First-principles data

We ran PBE+D3(BJ) on the (11-20) surface of GaInAsBi [P3m1] (8.7 Å film) and found that its electron affinity χ is 3.8 eV.

We ran GGA-PBEsol on Mn2SeTe [R3m] (remark: not the ground state) and found that its length of lattice vector a is 4.223 Å, its length of lattice vector c is 20.99 Å, its ρ is 4.862 g/cm3, its average distance from each atom to its closest neighbor is 2.547 Å and its shortest interatomic contact is 2.491 Å.

When a neutral Sb vacancy (4-fold site) in LaPd2Sb2 [P4/nmm] (30-atom cell) is calculated with GGA-PBEsol, the DOS near E_F (about ±0.4 eV) is 0.455 states/eV per atom.

We ran rigid-ion Morse (force field) on Ba2SrSn3O9 [P-3m1] and found that its volume is 14 Å³/atom.

When a B substitutional on Si in ordered Ge₀.₅Si₀.₅O₂ [Pc, #7] (site fraction 1/4) is calculated with GGA-PBE, the total spin magnetic moment of the cell is 1 μB and the maximum site-projected spin moment is 0.195 μB.

When a P substitutional on S in ordered CdS₀.₅Se₀.₅ [P3m1, #156] (site fraction 1/9) is calculated with GGA-PBEsol (remark: doubtful), the total spin magnetic moment of the cell is 0.001 μB and the maximum site-projected spin moment is 0.000 μB.

When a (110)-oriented Heusler FeCo₂In surface [Fm3̄m, #225] (film thickness 4.2 Å) is calculated with GGA-PBEsol, the specific surface energy is 1.7 J/m².

We ran GGA-PBE on Ca₃GaAl₂Sb [Imm2, #44] and found that its θ_D^el is 318.3 K.

We ran GFN1-xTB (tight binding) on Ga3AlP3Sb [Pmm2] and found that its G_Hill is 34.10 GPa, its Hill-averaged Young's modulus is 87.42 GPa and its highest zone-center phonon frequency of the computed cell is 367.9 1/cm.

When a (100)-oriented ordered Mg₀.₅Zn₀.₅O surface [Pmn2₁, #31] (film thickness 9.9 Å) is calculated with PBE+D3 (remark: doubtful: it includes the strain energy of another functional's geometry), the specific surface energy is 1.4 J/m².

We ran GGA-PBEsol on zinc-blende Si₀.₅Ge₀.₅ and found that its highest zone-center phonon frequency of the computed cell is 409.5 1/cm.

We ran HSE on a (112̄0)-oriented β-NaS surface (film thickness 6.7 Å) and found that its calculated direct band gap is 2.486 eV.